1. ScTi2Sn in Cmcm: r2SCAN meta-GGA net magnetic moment μ 0.00 Bohr magnetons per atom
2. Cu7In8KS16 in I-4: r²SCANh density ρ 4.48 g/cm3, energy above the lowest-energy combination of other phases 54 meV/atom